Within transition-state theory on rev-vdW-DF2//r2SCAN+rVV10, HfCl4 adsorbed on a full inhibitor layer of pyrrole (bound by pyrrole + OH* → C4H4N* + H2O; 3.3 per nm²) on amorphous HfO₂ with 6.7 OH per 100 Å² of surface (1.19 nm² supercell) (remark: not checked against measurements; one patch of a glass that a learned potential made; with estimated vibrations) is found to have an Arrhenius activation energy of molecular desorption at 250 °C of 0.78 eV, a log10 of the rate coefficient for molecular desorption in s⁻¹ at 150 °C of 8.8, a log10 of the rate coefficient for molecular desorption in s⁻¹ at 250 °C of 10.6 and a log10 of the rate coefficient for molecular desorption in s⁻¹ at 350 °C of 11.8.
1,2-ethanedithiol adsorbed on amorphous SiO₂ with 4.1 OH per 100 Å² of surface (1.45 nm² supercell) was studied in transition-state theory on optB88-vdW//r2SCAN+rVV10 (remark: not checked against measurements; one patch of a glass that a learned potential made; the slab has a lower form), where its Arrhenius activation energy of molecular desorption at 250 °C equals 0.97 eV, its log10 of the rate coefficient for molecular desorption in s⁻¹ at 150 °C equals 5.0, its log10 of the rate coefficient for molecular desorption in s⁻¹ at 250 °C equals 7.2, its log10 of the rate coefficient for molecular desorption in s⁻¹ at 350 °C equals 8.7 and its log10 of the rate coefficient for molecular desorption in s⁻¹ at 450 °C equals 9.7.
Tricarbonyl(cycloheptatriene)molybdenum adsorbed on clean C54-TiSi₂(001) surface (1.57 nm² supercell) was studied in transition-state theory on r2SCAN+rVV10 (remark: not checked against measurements; a lower, reacted state exists; includes a rearrangement of the surface; the adsorbed molecule has a nearly broken bond; the slab has a lower form), where its Arrhenius activation energy of molecular desorption at 250 °C equals 3.20 eV, its log10 A (s⁻¹), molecular desorption, 250 °C equals 20.1, its log10 of the rate coefficient for molecular desorption in s⁻¹ at 150 °C equals -18.0, its log10 of the rate coefficient for molecular desorption in s⁻¹ at 250 °C equals -10.7, its log10 of the rate coefficient for molecular desorption in s⁻¹ at 350 °C equals -5.8 and its log10 of the rate coefficient for molecular desorption in s⁻¹ at 450 °C equals -2.2.
Within transition-state theory on r2SCAN+rVV10, (dimethylamino)trimethylsilane adsorbed on bare NiSi(010), in the setting Pnma, whose b is the shortest axis (1.13 nm² cell) (remark: not checked against measurements; the slab has a lower form) is found to have an Arrhenius activation energy of molecular desorption at 250 °C of 1.45 eV, a log10 A (s⁻¹), molecular desorption, 250 °C of 19.2, a log10 of the rate coefficient for molecular desorption in s⁻¹ at 150 °C of 1.9, a log10 of the rate coefficient for molecular desorption in s⁻¹ at 250 °C of 5.2, a log10 of the rate coefficient for molecular desorption in s⁻¹ at 350 °C of 7.4 and a log10 of the rate coefficient for molecular desorption in s⁻¹ at 450 °C of 9.0.
(ethylcyclopentadienyl)(pyrrolyl)ruthenium adsorbed on a full inhibitor layer of acetic acid (bound by AcOH + NH2* → C2H3O2* + NH3; 4.3 per nm²) on amorphous Si3N4 with 4.3 NH2 and 4.3 NH per nm² (1.16 nm² cell) was studied in transition-state theory on HSE06-D3(BJ)//r2SCAN+rVV10 (remark: not checked against measurements; one patch of a glass that a learned potential made; the slab has a lower form; with estimated vibrations), where its Arrhenius activation energy of molecular desorption at 250 °C equals 0.79 eV, its log10 of the rate coefficient for molecular desorption in s⁻¹ at 150 °C equals 8.5, its log10 of the rate coefficient for molecular desorption in s⁻¹ at 250 °C equals 10.3 and its log10 of the rate coefficient for molecular desorption in s⁻¹ at 350 °C equals 11.5.
SnCl4 adsorbed on NH₂/OH/NH-terminated amorphous Si₂N₂O (1.7, 3.4 and 3.4 groups/nm², respectively) (1.18 nm² supercell) was studied in transition-state theory on ωB97M-V//r2SCAN+rVV10 (remark: not checked against measurements; one patch of a glass that a learned potential made; the slab has a lower form), where its Arrhenius activation energy of molecular desorption at 250 °C equals 1.19 eV, its log10 of the rate coefficient for molecular desorption in s⁻¹ at 150 °C equals 4.2, its log10 of the rate coefficient for molecular desorption in s⁻¹ at 250 °C equals 6.9, its log10 of the rate coefficient for molecular desorption in s⁻¹ at 350 °C equals 8.8 and its log10 of the rate coefficient for molecular desorption in s⁻¹ at 450 °C equals 10.1.
Bis(cyclopentadienyl)ruthenium adsorbed on amorphous Al₂O₃ with 7.2 OH per 100 Å² of surface (1.11 nm² supercell) was studied in transition-state theory on ωB97M-V//r2SCAN+rVV10 (remark: not checked against measurements; one patch of a glass that a learned potential made; the slab has a lower form), where its Arrhenius activation energy of molecular desorption at 250 °C equals 0.85 eV, its log10 of the rate coefficient for molecular desorption in s⁻¹ at 150 °C equals 6.3, its log10 of the rate coefficient for molecular desorption in s⁻¹ at 250 °C equals 8.2, its log10 of the rate coefficient for molecular desorption in s⁻¹ at 350 °C equals 9.5 and its log10 of the rate coefficient for molecular desorption in s⁻¹ at 450 °C equals 10.4.
MoO2Cl2 adsorbed on bare molybdenum(110) (1.12 nm² supercell) was studied in transition-state theory on r2SCAN+rVV10 (remark: a structure isn't fully relaxed; the adsorbed molecule has a nearly broken bond), where its Arrhenius activation energy of molecular desorption at 250 °C equals 4.99 eV, its log10 A (s⁻¹), molecular desorption, 250 °C equals 17.9, its log10 of the rate coefficient for molecular desorption in s⁻¹ at 150 °C equals -41.5, its log10 of the rate coefficient for molecular desorption in s⁻¹ at 250 °C equals -30.1, its log10 of the rate coefficient for molecular desorption in s⁻¹ at 350 °C equals -22.4 and its log10 of the rate coefficient for molecular desorption in s⁻¹ at 450 °C equals -16.9.
Within transition-state theory on optB88-vdW//r2SCAN+rVV10, HfCl4 adsorbed on amorphous Ta2O5 with 4.7 OH per nm² (1.27 nm² cell) (remark: not checked against measurements; one patch of a glass that a learned potential made; the slab has a lower form) is found to have an Arrhenius activation energy of molecular desorption at 250 °C of 1.98 eV, a log10 of the rate coefficient for molecular desorption in s⁻¹ at 150 °C of -5.7, a log10 of the rate coefficient for molecular desorption in s⁻¹ at 250 °C of -1.2, a log10 of the rate coefficient for molecular desorption in s⁻¹ at 350 °C of 1.9 and a log10 of the rate coefficient for molecular desorption in s⁻¹ at 450 °C of 4.0.
MoOCl4 adsorbed on a full inhibitor layer of bis(dimethylamino)dimethylsilane (bound by SiMe2(NMe2)2 → SiC4H12N* + C2H6N*; 1.3 per nm²), less one molecule per cell, on bare tungsten(110) (1.48 nm² supercell) was studied in transition-state theory on rev-vdW-DF2//r2SCAN+rVV10 (remark: not checked against measurements; its electronic state is in doubt; with estimated vibrations), where its Arrhenius activation energy of molecular desorption at 400 °C equals 5.25 eV, its log10 of the rate coefficient for molecular desorption in s⁻¹ at 250 °C equals -32.6, its log10 of the rate coefficient for molecular desorption in s⁻¹ at 400 °C equals -21.3 and its log10 of the rate coefficient for molecular desorption in s⁻¹ at 550 °C equals -14.2.
Within transition-state theory on rev-vdW-DF2//r2SCAN+rVV10, bis(ethylcyclopentadienyl)ruthenium adsorbed on a full inhibitor layer of 1,3-dimethylimidazol-2-ylidene (bound by IMe → C5H7N2* + ½ H2; 3.8 per nm²), less one molecule per cell, on bare ruthenium(0001) (1.57 nm² supercell) (remark: not checked against measurements; with estimated vibrations) is found to have an Arrhenius activation energy of molecular desorption at 250 °C of 0.74 eV, a log10 of the rate coefficient for molecular desorption in s⁻¹ at 150 °C of 9.4, a log10 of the rate coefficient for molecular desorption in s⁻¹ at 250 °C of 11.1 and a log10 of the rate coefficient for molecular desorption in s⁻¹ at 350 °C of 12.3.
Within transition-state theory on r2SCAN+rVV10, MoCl5 adsorbed on a full inhibitor layer of (dimethylamino)trimethylsilane (bound by SiMe3(NMe2) → SiC5H14N* + ½ H2; 2.0 per nm²) on bare cobalt(0001) (1.47 nm² supercell) (remark: not checked against measurements; the inhibitors move aside, over an unknown barrier; with estimated vibrations) is found to have an Arrhenius activation energy of molecular desorption at 400 °C of 4.51 eV, a log10 A (s⁻¹), molecular desorption, 400 °C of 17.9, a log10 of the rate coefficient for molecular desorption in s⁻¹ at 250 °C of -25.6, a log10 of the rate coefficient for molecular desorption in s⁻¹ at 400 °C of -15.9 and a log10 of the rate coefficient for molecular desorption in s⁻¹ at 550 °C of -9.7.
Within transition-state theory on optB88-vdW//r2SCAN+rVV10, bis(ethylcyclopentadienyl)ruthenium adsorbed on a full inhibitor layer of 1,3-dimethylimidazol-2-ylidene (bound by IMe → C5H7N2* + ½ H2; 3.4 per nm²), less one molecule per cell, on bare TiN(100) surface (1.78 nm² supercell) (remark: not checked against measurements; with estimated vibrations) is found to have an Arrhenius activation energy of molecular desorption at 250 °C of 1.05 eV, a log10 of the rate coefficient for molecular desorption in s⁻¹ at 150 °C of 5.7, a log10 of the rate coefficient for molecular desorption in s⁻¹ at 250 °C of 8.1 and a log10 of the rate coefficient for molecular desorption in s⁻¹ at 350 °C of 9.7.
Tetrakis(dimethylamido)molybdenum adsorbed on bare copper(111) (0.88 nm² supercell) was studied in transition-state theory on optB88-vdW//r2SCAN+rVV10 (remark: not checked against measurements; crowded by its periodic images), where its Arrhenius activation energy of molecular desorption at 250 °C equals 1.32 eV, its log10 of the rate coefficient for molecular desorption in s⁻¹ at 150 °C equals 5.9, its log10 of the rate coefficient for molecular desorption in s⁻¹ at 250 °C equals 8.9, its log10 of the rate coefficient for molecular desorption in s⁻¹ at 350 °C equals 10.9 and its log10 of the rate coefficient for molecular desorption in s⁻¹ at 450 °C equals 12.4.
(tert-butyl)phosphine adsorbed on p(2×2) asymmetric-dimer structure of clean Si(100) (1.18 nm² supercell) was studied in transition-state theory on rev-vdW-DF2//r2SCAN+rVV10 (remark: this method missed its lab check on desorption), where its Arrhenius activation energy of molecular desorption at 250 °C equals 1.48 eV, its log10 of the rate coefficient for molecular desorption in s⁻¹ at 150 °C equals -0.4, its log10 of the rate coefficient for molecular desorption in s⁻¹ at 250 °C equals 3.0, its log10 of the rate coefficient for molecular desorption in s⁻¹ at 350 °C equals 5.3 and its log10 of the rate coefficient for molecular desorption in s⁻¹ at 450 °C equals 6.9.
HfCl4 adsorbed on a full inhibitor layer of ethanol (bound by EtOH + OH* → C2H5O* + H2O; 4.5 per nm²), less one molecule per cell, on hydroxylated monoclinic ZrO2(-111), with 4.5 bridging OH per nm² (1.33 nm² cell) was studied in transition-state theory on HSE06-D3(BJ)//r2SCAN+rVV10 (remark: not checked against measurements; with estimated vibrations), where its Arrhenius activation energy of molecular desorption at 250 °C equals 3.09 eV, its log10 of the rate coefficient for molecular desorption in s⁻¹ at 150 °C equals -19.6, its log10 of the rate coefficient for molecular desorption in s⁻¹ at 250 °C equals -12.5 and its log10 of the rate coefficient for molecular desorption in s⁻¹ at 350 °C equals -7.8.
Within transition-state theory on rev-vdW-DF2//r2SCAN+rVV10, tricarbonyl(trimethylenemethane)ruthenium adsorbed on a full inhibitor layer of aniline (bound by aniline + OH* → C6H6N* + H2O; 2.7 per nm²), less one molecule per cell, on amorphous TiO₂ with 4.1 OH per 100 Å² of surface (1.46 nm² supercell) (remark: not checked against measurements; one patch of a glass that a learned potential made; with estimated vibrations) is found to have an Arrhenius activation energy of molecular desorption at 250 °C of 0.53 eV, a log10 of the rate coefficient for molecular desorption in s⁻¹ at 150 °C of 11.2 and a log10 of the rate coefficient for molecular desorption in s⁻¹ at 250 °C of 12.5.
HfCl4 adsorbed on a full inhibitor layer of (dimethylamino)trimethylsilane (bound by SiMe3(NMe2) → SiC5H14N* + ½ H2; 1.8 per nm²) on bare platinum(111) (1.67 nm² supercell) was studied in transition-state theory on optB88-vdW//r2SCAN+rVV10 (remark: not checked against measurements; it binds more strongly between the inhibitors; rates may be too high at low temperature; with estimated vibrations), where its Arrhenius activation energy of molecular desorption at 250 °C equals 0.48 eV, its log10 of the rate coefficient for molecular desorption in s⁻¹ at 150 °C equals 10.7, its log10 of the rate coefficient for molecular desorption in s⁻¹ at 250 °C equals 11.8 and its log10 of the rate coefficient for molecular desorption in s⁻¹ at 350 °C equals 12.5.
Aniline adsorbed on OH-terminated hexagonal La₂O₃(0001) at a coverage of 10.0 OH nm⁻² (1.20 nm² supercell) was studied in transition-state theory on r2SCAN+rVV10 (remark: not checked against measurements; includes a rearrangement of the surface; the slab has a lower form; the surface has many forms, and lower ones may exist), where its Arrhenius activation energy of molecular desorption at 250 °C equals 1.03 eV, its log10 A (s⁻¹), molecular desorption, 250 °C equals 17.8, its log10 of the rate coefficient for molecular desorption in s⁻¹ at 150 °C equals 5.6, its log10 of the rate coefficient for molecular desorption in s⁻¹ at 250 °C equals 7.9, its log10 of the rate coefficient for molecular desorption in s⁻¹ at 350 °C equals 9.5 and its log10 of the rate coefficient for molecular desorption in s⁻¹ at 450 °C equals 10.6.
Within transition-state theory on r2SCAN+rVV10, MoO2Br2 adsorbed on model native oxide of W: a-WO₃, 4.1 OH nm⁻² (1.46 nm² supercell) (remark: not checked against measurements; one patch of a glass that a learned potential made) is found to have an Arrhenius activation energy of molecular desorption at 250 °C of 0.67 eV, a log10 A (s⁻¹), molecular desorption, 250 °C of 17.3, a log10 of the rate coefficient for molecular desorption in s⁻¹ at 150 °C of 9.2, a log10 of the rate coefficient for molecular desorption in s⁻¹ at 250 °C of 10.8, a log10 of the rate coefficient for molecular desorption in s⁻¹ at 350 °C of 11.8 and a log10 of the rate coefficient for molecular desorption in s⁻¹ at 450 °C of 12.5.